Calculated properties

formula & system & method & remark & result \\
\hline
gaseous IrMeCl & name: chloro(methyl)iridium & ωB97M-V//ωB97X-D3(BJ) & a ground state's spin is unsure & Ir 5d share of the extra electron's orbital in the rearranged anion 79 %; Ir 6s share of the extra electron's orbital in the rearranged anion 14 %; root-mean-square radius of the extra electron's orbital in the rearranged anion 1.3 Å \\
gaseous IrCp(C4H6) & name: (butadiene)(cyclopentadienyl)iridium & ωB97M-V//ωB97X-D3(BJ) & the ion is at best metastable & Ir 5d share of the extra electron's orbital in the rearranged anion 54 %; C 2p share of the extra electron's orbital in the rearranged anion 35 %; root-mean-square radius of the extra electron's orbital in the rearranged anion 1.9 Å \\